Calculated properties

Crystal	Space group	Functional	Surface energy γ [J m-2]
PbS$_2$(01$\bar{1}$1) slab	P$\bar{3}$m1, trigonal	r²SCAN+rVV10	0.2